Task: estimate the LAK with a full core hole on r2SCAN geometries result for an O atom (neighbours In at 2.05 Å (which has 5 O), In at 2.08 Å (5 O), In at 2.09 Å (5 O)) in amorphous In-Zn mixed oxide with a molar In-to-Zn ratio of 5:1 (pristine, quenched model 4, 1 eV broadening, energies calibrated against the measured ZnO peak) (remark: such values missed their lab check; a learned potential made the glass).
Answer: oxygen K-edge XAS onset (0.25 Mb cross-section threshold) 531.41 eV, center of gravity of the O K-edge absorption from 528 to 548 eV 538.12 eV, O K-edge XANES peak energy (peak 1 of 2) 532.7 eV and O K-edge NEXAFS peak energy (2nd peak out of 2) 535.8 eV

Task: estimate the harmonic transition-state theory on r2SCAN+rVV10//rev-vdW-DF2 result for Mo(cyclo[CCHCHCHCHCH])(C6H6)* dissociation on Si-terminated Mo5Si3(110) (forming Mo(C6H6)* + cyclo[CCHCHCHCHCH]*) (remark: the same calculation in rev-vdW-DF2 missed its lab check on barriers).
Answer: 200 °C forward rate constant, log10(k/s⁻¹) 4.6, 300 °C forward rate constant, log10(k/s⁻¹) 6.0, 400 °C forward rate constant, log10(k/s⁻¹) 7.0 and 300 °C reverse rate constant per site at unit coverages, log10(k/s⁻¹) 0.0

Task: estimate the optB88-vdW//rev-vdW-DF2 result for the decomposition of N2O* into NO* and N* over Ir(111) with MeCp preadsorbed at 1.9 × 10¹⁴ cm⁻² (surface cell area 1.61 nm²) (remark: not checked against measurements).
Answer: reaction energy relative to isolated adsorbed species, without coadsorbate interactions -0.95 eV

Q: What does r2SCAN+rVV10 give for one triplet O2 molecule in amorphous Ta3N5 (at one cell's lowest site, centred 2.27 Å from the nearest atom of the undisturbed glass, closest contact O to Ta 2.28 Å, at rest) (remark: a learned potential made the glass; the search can miss sites where the gas takes an electron or reacts; for the intact gas, which may also react with the glass; the gas is partly an ion, which semilocal DFT favours; some of the gas's spin passes to the glass)?
A: The total Bader charge of the molecule is -0.50 e, the retained fraction of the free molecule's spin moment, m/m_free is 0.67, the bond distance within the molecule is 1.280 Å, the max. glass-atom displacement is 0.26 Å and the glass strain energy is 0.56 eV.

Task: estimate the HSE06 result for an interstitial boron atom (B_i) in ordered AlSb0.5As0.5 (P-4m2) (alloy with an ordered atomic arrangement) (remark: a lower state may be missing; this method missed its lab check).
Answer: most positive stable charge 1 e and lower limit of the stable charge states -1 e

Task: estimate the r2SCAN-D4//rev-vdW-DF2 result for solid W(C14H25N2)2O2 (C14H25N2 has SMILES CC(=NC1CCCCC1)[N-]C1CCCCC1) (molecular crystal, space group Pna21, 4 formula units per primitive cell, hypothetical packing copied from the Mo analogue) (remark: the same calculation in rev-vdW-DF2 missed its lab check on differences between like compounds).
Answer: sublimation energy excluding zero-point and thermal contributions 163.3 kJ mol⁻¹, approximate solid-to-gas enthalpy change at 298 K (static energy change − 2RT) 158.3 kJ mol⁻¹ and D4 London dispersion contribution to the sublimation energy (no vibrations) 113.3 kJ mol⁻¹

Q: What does PBE0-D3(BJ)/SMD//B3LYP-D4 give for aqueous HF2⁻ attack on the Sn-O bond joining Sn(CH3)2(OH) and OSn(OH)2CH3 in a tin-oxo resist cluster model (microsolvated by 3 extra waters, 1 mol/L etchant, metal binds the entering ligand first) (remark: this method missed its lab check; the metal has fewer neighbors than in many solids, so may react far more easily than its film; the metal may hold too few waters; ωB97M-V's barriers on metals are below measured ones; forms with a further bridge, which can be much lower, were left out)?
A: The ΔG‡(25 °C, largest rise from reactants or any earlier minimum) is 38.0 kJ mol⁻¹ and the log10 of the reaction rate per bond in 1/s from the Eyring equation at 25 °C with 1 M etchant is 6.1.

Task: estimate the rev-vdW-DF2 result for AlH2Cl* → AlH2* + Cl* on Al/Cu-terminated η2-CuAl(001) (axes b < c < a) (remark: this method missed its lab check).
Answer: transition-state energy relative to the adsorbed reactant 0.25 eV and transition-state energy referenced to the vapour-phase reactant -1.85 eV